P substituting for N (next to 4 Hf and 2 Zr) in Hf2Zr2NbN5 (space group I4mm) (1 in 25) was studied in BEEF-vdW (remark: doubtful: it includes the strain energy of another functional's geometry), where its substitution energy equals 3.15 eV. V substituting for Ta (site 2 of 2) in Ta2NbWS8 (space group P3m1) (1 in 6) was studied in HSE06 (remark: doubtful: it includes the strain energy of another functional's geometry), where its substitution energy equals -0.69 eV. Within GGA-PBEsol, Fe on the Ni site in tetragonal GeNi (space group P4/nmm, No. 129) (1 in 16) is found to have a substitution energy of 0.24 eV. Rh on the In site in tetragonal AgInS₂ (1 in 8) was studied in r2SCAN+rVV10 (remark: doubtful: it includes the strain energy of another functional's geometry), where its substitution energy equals 2.66 eV. Bi on the Si site (4-fold site) in orthorhombic AlNi₄Si₃Y₂ (space group C222, No. 21) (1 in 9) was studied in GGA-PBEsol, where its substitution energy equals 1.90 eV. Within r²SCAN, Li on the Si site in monoclinic Lu₂O₇Si₂ (space group C2/m, No. 12) (1 in 6) (remark: doubtful: the cell isn't fully relaxed) is found to have a substitution energy of 11.11 eV. Within GGA-PBEsol, Hf on the Fe site (12-fold site) in triclinic Al₂Fe₃Si₃ (space group P1̄, No. 2) (1 in 12) is found to have a substitution energy of 3.68 eV. Within rVV10, Ga substituting for Ge (8-fold site) in Sr5Ge3 (space group I4/mcm) (1 in 12) (remark: doubtful: it includes the strain energy of another functional's geometry) is found to have a substitution energy of 0.78 eV. Within BEEF-vdW, Zn substituting for Al in Ga3AlPAs3 (space group Pmm2) (1 in 4) (remark: doubtful: it includes the strain energy of another functional's geometry) is found to have a substitution energy of 1.01 eV. Pb on the Al site in cubic Al₂CuIr (space group Fm3̄m, No. 225) (1 in 16) was studied in AM05 (remark: doubtful: it includes the strain energy of another functional's geometry), where its substitution energy equals 3.22 eV. Within r2SCAN+SOC, Ga on the Sn site (site 1 of 3) in monoclinic Ge₁₃Sn₃ (space group Cm, No. 8) (1 in 6) (remark: doubtful: it includes the strain energy of another functional's geometry) is found to have a substitution energy of -0.22 eV. Within HSE06, Y on the Sc site in a sheet of ScSe₂ (1 in 12) is found to have a substitution energy of -0.35 eV. Within HSE06, Zn on the Ag site (5-fold site) in tetragonal Ag₃BaSn (space group I4mm, No. 107) (1 in 15) (remark: doubtful: it includes the strain energy of another functional's geometry) is found to have a substitution energy of -0.22 eV. Within LDA, Cl on the Se site in monoclinic BiSc₄SeTe₂ (space group P2/m, No. 10) (1 in 4) (remark: doubtful: it includes the strain energy of another functional's geometry) is found to have a substitution energy of 0.98 eV. Within r²SCAN, Al on the Zn site in cubic HfIr₂Zn (space group Fm3̄m, No. 225) (1 in 8) (remark: doubtful) is found to have a substitution energy of -0.96 eV. In on the Ga site in orthorhombic Cu₄GaY (space group Cmmm, No. 65) (1 in 6) was studied in r2SCAN-L (remark: doubtful: it includes the strain energy of another functional's geometry), where its substitution energy equals 0.65 eV. S on the P site in tetragonal CeP₂Ru₂ (space group I4/mmm, No. 139) (1 in 10) was studied in PET-OMat-S (machine-learned potential), where its substitution energy equals 0.87 eV. Cr substituting for Ge in kesterite Cu2ZnGeS4 (space group I-4) (1 in 4) was studied in vdW-DF2 (remark: doubtful: it includes the strain energy of another functional's geometry), where its substitution energy equals -0.90 eV. In on the Hg site (site 2 of 2) in trigonal Hg₂MgTe₆Zn₃ (space group P3m1, No. 156) (1 in 8) was studied in r²SCAN (remark: doubtful), where its substitution energy equals 0.21 eV. Within PET-MAD-S 1.6 (machine-learned potential), Cd on the Al site in CsCl-type AlCo (1 in 16) is found to have a substitution energy of 2.78 eV. Sn substituting for Zr in Zr3O (space group R-3c) (1 in 24) was studied in GGA-PBEsol, where its substitution energy equals 0.46 eV. As substituting for Sn in D019 Ti3Sn (space group P63/mmc) (1 in 6) was studied in r2SCAN+SOC, where its substitution energy equals -0.51 eV. Al substituting for Pt (next to 8 Pt and 4 Zn) in Pt5Pd2Zn (space group I4/mmm) (1 in 25) was studied in GGA-PBEsol, where its substitution energy equals -2.18 eV. Within GGA-PBEsol, I on the Se site (site 2 of 3) in triclinic In₂SSe₃Zn (space group P1, No. 1) (1 in 15) is found to have a substitution energy of 1.06 eV. Within HSE06, Pd on the Ni site in tetragonal Ir₃Ni (space group P4/mmm, No. 123) (1 in 8) is found to have a substitution energy of 0.51 eV. Within MACE-MPA-0 (machine-learned potential), Co substituting for V in A15 V3Pd (space group Pm-3n) (1 in 24) is found to have a substitution energy of 0.32 eV. Within PET-OMAD-S (machine-learned potential), In on the Ge site in monoclinic GeSi₂Sn₂ (space group C2/m, No. 12) (1 in 6) is found to have a substitution energy of 0.74 eV. P on the N site (site 1 of 4) in monoclinic AlN₂Sc (space group C2/m, No. 12) (1 in 16) was studied in TPSS (remark: doubtful: it includes the strain energy of another functional's geometry), where its substitution energy equals 3.93 eV. Within SevenNet-0 (machine-learned potential), O on the N site in monoclinic As₄Ga₃In₃N₂ (space group Cm, No. 8) (1 in 6) is found to have a substitution energy of -2.55 eV. Al on the Ga site in orthorhombic Ga₂Se₃ (1 in 18) was studied in r²SCAN, where its substitution energy equals -0.75 eV. Within GGA-PBEsol, Ti on the W site in CrB-type BW (1 in 14) is found to have a substitution energy of -2.05 eV. Within r2SCAN+SOC, W on the Nb site (site 2 of 2) in monoclinic CN₇Nb₃Ti₅ (space group Cm, No. 8) (1 in 6) (remark: doubtful: it includes the strain energy of another functional's geometry) is found to have a substitution energy of 2.04 eV.